Simulation summary

According to r2SCAN+rVV10//rev-vdW-DF2, the CH3 adsorbate on Rh(211) with an existing adlayer of 1.7 C5H4Me per nm² (cell cross-section 1.78 nm^2) (remark: the same calculation in rev-vdW-DF2 missed its lab check on clean surfaces; the layer has a lower arrangement that the search missed; the slab's lower magnetic state isn't used; the clean surface's cell may differ in width) has a weakening of adsorption relative to the clean surface (positive if weaker) of -0.01 eV.
According to optB88-vdW//rev-vdW-DF2, Ru(Me-amd)2(CO)2 adsorbed on Ru(10-15) precovered with 17.7 Si per nm² (1.69 nm² cell, Me-amd: N,N'-dimethylacetamidinate) (remark: the same calculation in rev-vdW-DF2 missed its lab check on clean surfaces; an adsorbed state may be short-lived; the layer is metastable; the clean surface was searched harder than the layer; it binds differently on the clean surface) has a weakening of adsorption relative to the clean surface (positive if weaker) of 2.96 eV.
At the r2SCAN+rVV10//rev-vdW-DF2 level, Ni(cyclo[CCHCHCHCH]) adsorbed on Si-terminated NiSi2(111) precovered with 15.6 Ni per nm² (cell cross-section 1.15 nm^2) (remark: the same calculation in rev-vdW-DF2 missed its lab check on clean surfaces; an adsorbed state may be short-lived; it binds differently on the clean surface) shows a weakening of adsorption relative to the clean surface (positive if weaker) of 0.45 eV.
At the RPBE//rev-vdW-DF2 level, Co(acac)3 adsorbed on Si-terminated CoSi2(111) precovered with 2.0 acac per nm² (1.49 nm² cell, acac: acetylacetonate) (remark: the same calculation in rev-vdW-DF2 missed its lab check on clean surfaces; it binds differently on the clean surface) shows a weakening of adsorption relative to the clean surface (positive if weaker) of -0.98 eV.
At the rev-vdW-DF2 level, Mo((CH3)3CN)2(N(CH3)2)2 adsorbed on Mo(110) precovered with 9.1 CO per nm² (cell cross-section 1.75 nm^2) (remark: this method missed its lab check on clean surfaces; it binds differently on the clean surface) shows a weakening of adsorption relative to the clean surface (positive if weaker) of 3.45 eV.
At the RPBE//rev-vdW-DF2 level, an AlCl3F adsorbate on Al-terminated Al3Ta(110) bearing 8.6 F atoms nm⁻² (cell cross-section 1.4 nm^2) (remark: the same calculation in rev-vdW-DF2 missed its lab check on clean surfaces; the surface itself rearranges; an adsorbed state may be short-lived; it binds differently on the clean surface) shows a weakening of adsorption relative to the clean surface (positive if weaker) of 0.39 eV.
At the RPBE//rev-vdW-DF2 level, MoOCl4 on Si-terminated tetragonal MoSi2(112) with 6.5 preadsorbed Cl atoms per nm² (cell cross-section 1.24 nm^2) (remark: the same calculation in rev-vdW-DF2 missed its lab check on clean surfaces; the surface itself rearranges; the layer rearranges into a higher form than its reference, and a lower one may exist; an adsorbed state may be short-lived; it may split as it lands; may include a further rebuilding of the surface; it binds differently on the clean surface) shows a weakening of adsorption relative to the clean surface (positive if weaker) of 1.83 eV.
According to RPBE//rev-vdW-DF2, Ni(iPr-amd)2 adsorbed on Al/Ni-terminated NiAl(110) precovered with 4.9 C2H5 per nm² (1.64 nm² cell, iPr-amd: N,N'-diisopropylacetamidinate) (remark: the same calculation in rev-vdW-DF2 missed its lab check on clean surfaces; it binds differently on the clean surface) has a weakening of adsorption relative to the clean surface (positive if weaker) of -0.33 eV.
According to RPBE//rev-vdW-DF2, COOH adsorbed on Ir(111) precovered with 1.9 acac per nm² (1.61 nm² cell, acac: acetylacetonate) (remark: the same calculation in rev-vdW-DF2 missed its lab check on clean surfaces; the clean surface's cell may differ in width) has a weakening of adsorption relative to the clean surface (positive if weaker) of -0.11 eV.
At the optB88-vdW//rev-vdW-DF2 level, Ru(dmbd)(CO)3 adsorbed on Al-terminated RuAl(100) precovered with 6.2 CH3 per nm² (1.61 nm² cell, dmbd: 2,3-dimethylbutadiene) (remark: the same calculation in rev-vdW-DF2 missed its lab check on clean surfaces; it binds differently on the clean surface) shows a weakening of adsorption relative to the clean surface (positive if weaker) of 0.57 eV.
At the optB88-vdW//rev-vdW-DF2 level, Ti(N(CH3)2)2Cl2 adsorbed on Si-terminated C54-TiSi2(111) precovered with 8.8 Si per nm² (cell cross-section 1.36 nm^2) (remark: the same calculation in rev-vdW-DF2 missed its lab check on clean surfaces; it binds differently on the clean surface) shows a weakening of adsorption relative to the clean surface (positive if weaker) of 0.86 eV.
At the optB88-vdW//rev-vdW-DF2 level, SiH2Cl2 adsorbed on Si-terminated IrSi(011) (axes b < a < c) with 10.2 F per nm² adsorbed beforehand (cell cross-section 1.57 nm^2) (remark: the same calculation in rev-vdW-DF2 missed its lab check on clean surfaces; the surface itself rearranges; the layer rearranges into a lower form than its reference; an adsorbed state may be short-lived; it may split as it lands; the layer has a lower arrangement that the search missed; the search may have missed a lower arrangement of the layer; may include a further rebuilding of the surface; it binds differently on the clean surface) shows a weakening of adsorption relative to the clean surface (positive if weaker) of 0.30 eV.
According to optB88-vdW//rev-vdW-DF2, AlH3(N(CH3)3) adsorbed on Al-terminated Al3Ti(110) precovered with 15.0 F per nm² (cell cross-section 1.4 nm^2) (remark: the same calculation in rev-vdW-DF2 missed its lab check on clean surfaces; the surface itself rearranges; the layer rearranges into a lower form than its reference; an adsorbed state may be short-lived; it may split as it lands; may include a further rebuilding of the surface; it binds differently on the clean surface) has a weakening of adsorption relative to the clean surface (positive if weaker) of 0.32 eV.
At the r2SCAN+rVV10//rev-vdW-DF2 level, MoO2Br2 adsorbed on Si-terminated Mo3Si(110) precovered with 17.7 Si per nm² (1.35 nm² cell) (remark: the same calculation in rev-vdW-DF2 missed its lab check on clean surfaces; the surface itself rearranges; an adsorbed state may be short-lived; it may split as it lands; the search may have missed a lower arrangement of the layer) shows a weakening of adsorption relative to the clean surface (positive if weaker) of 0.95 eV.
According to rev-vdW-DF2, adsorbed Si2Cl6 on CoSi(100) (mixed Co/Si termination, CO precoverage 3.4 nm⁻²) (cell cross-section 1.17 nm^2) (remark: this method missed its lab check on clean surfaces; an adsorbed state may be short-lived) has a weakening of adsorption relative to the clean surface (positive if weaker) of 0.64 eV.
According to optB88-vdW//rev-vdW-DF2, SiH3CH3 adsorbed on the Ru/Si-terminated (110) facet of RuSi with CsCl-type structure at an Si precoverage of 14.4 per nm² (cell cross-section 0.97 nm^2) (remark: the same calculation in rev-vdW-DF2 missed its lab check on clean surfaces; it may split as it lands; it binds differently on the clean surface) has a weakening of adsorption relative to the clean surface (positive if weaker) of 1.10 eV.
According to optB88-vdW//rev-vdW-DF2, I2 adsorbed on a MnP-type RhSi(011) slab (axes b < a < c), Si-terminated and precovered with 8.8 Cl per nm² (cell cross-section 1.58 nm^2) (remark: the same calculation in rev-vdW-DF2 missed its lab check on clean surfaces; an adsorbed state may be short-lived) has a weakening of adsorption relative to the clean surface (positive if weaker) of 0.49 eV.
At the RPBE//rev-vdW-DF2 level, HI/θ-CuAl2(001) (Al termination, H precoverage 19.2 nm⁻²) (cell cross-section 1.46 nm^2) (remark: the same calculation in rev-vdW-DF2 missed its lab check on clean surfaces; the surface itself rearranges; an adsorbed state may be short-lived) shows a weakening of adsorption relative to the clean surface (positive if weaker) of 0.10 eV.
According to r2SCAN+rVV10//rev-vdW-DF2, Pt(CH3)2(CO)2 adsorbed on Si-terminated PtSi(011) (axes b < a < c) with 5.7 I per nm² adsorbed beforehand (cell cross-section 1.58 nm^2) (remark: the same calculation in rev-vdW-DF2 missed its lab check on clean surfaces; the surface itself rearranges; it may split as it lands; it binds differently on the clean surface) has a weakening of adsorption relative to the clean surface (positive if weaker) of 1.11 eV.